DFT results

| Formula | Space group | Theory | Remark | Energy of mixing from CaZn5 and CaCu5 in the P6/mmm structure [meV/atom] |
|---|---|---|---|---|
| CaZn2Cu3 | Cmmm | DFT (PBEsol) | doubtful | -30.76 |